Simulation summary

According to optB86b-vdW, NbV3C4 in Pmm2 (remark: doubtful: it includes the strain energy of another functional's geometry) has an E_f of 0.06 eV per atom.